Calculated properties

Crystal, Symmetry, Method, Result
Ti4Mn3Cu, #47, r2SCAN, average Bader volume of Ti 11.2 Å3; average Bader volume of Mn 17.8 Å3; average Bader volume of Cu 17.6 Å3
Fe5Pt4Au, #123, r2SCAN, average Bader volume of Fe 10.3 Å3; average Bader volume of Pt 17.8 Å3; average Bader volume of Au 18.5 Å3
Ca3Mn2W2O12, #1, r²SCAN+U, average Bader volume of Ca 11.2 Å3; average Bader volume of Mn 7.8 Å3; average Bader volume of W 8.6 Å3; average Bader volume of O 13.2 Å3
cubic K3Sb, -, r²SCAN+rVV10, average Bader volume of K 24.7 Å3; average Bader volume of Sb 73.1 Å3
CsNbF6, #148, r2SCAN, average Bader volume of Cs 35.6 Å3; average Bader volume of Nb 8.5 Å3; average Bader volume of F 16.8 Å3
HoRh2, #227, r2SCAN, average Bader volume of Ho 15.2 Å3; average Bader volume of Rh 18.3 Å3
YMgAl4, P-3m1, r2SCAN, average Bader volume of Y 17.0 Å3; average Bader volume of Mg 7.2 Å3; average Bader volume of Al 22.8 Å3
Sc8Zr, Fmm2, r2SCAN, average Bader volume of Sc 21.5 Å3; average Bader volume of Zr 48.9 Å3
Ca4AgBi, #15, r2SCAN, average Bader volume of Ca 21.0 Å3; average Bader volume of Ag 53.7 Å3; average Bader volume of Bi 65.5 Å3
Na2SiN2, #72, r2SCAN, average Bader volume of Na 8.7 Å3; average Bader volume of Si 3.5 Å3; average Bader volume of N 20.5 Å3
RbLi2PbF5, #123, r2SCAN, average Bader volume of Rb 22.8 Å3; average Bader volume of Li 3.1 Å3; average Bader volume of Pb 20.2 Å3; average Bader volume of F 15.1 Å3
Hf2MnRh, #225, r2SCAN, average Bader volume of Hf 13.5 Å3; average Bader volume of Mn 16.4 Å3; average Bader volume of Rh 22.0 Å3
Ni3Si2O5(OH)4, P31m, r²SCAN+U+rVV10, average Bader volume of Ni 8.7 Å3; average Bader volume of H 2.7 Å3; average Bader volume of Si 2.8 Å3; average Bader volume of O 14.4 Å3
Y3Ir2Si, Pnma, r2SCAN, average Bader volume of Y 16.6 Å3; average Bader volume of Ir 34.1 Å3; average Bader volume of Si 16.6 Å3
CoRe2O8·4H2O, P-1, r²SCAN+U+rVV10, average Bader volume of Co 9.1 Å3; average Bader volume of Re 11.2 Å3; average Bader volume of O 17.0 Å3; average Bader volume of H 1.8 Å3
ScIr3Si7, R-3c, r2SCAN, average Bader volume of Sc 10.7 Å3; average Bader volume of Ir 22.5 Å3; average Bader volume of Si 12.0 Å3